## Mn₂ZrWO₈ in Cmmm, no. 65, (010) slab, 7.0 Å thick layer
r2SCAN+rVV10 results
remark: not the ground state
largest local spin magnetic moment μ_spin: 3.441 μ_B